Compound; Symmetry; Method; Energy relative to the I4/mcm structure [meV/atom]
LaAlO3; Imma; DFT-PBE; -0.54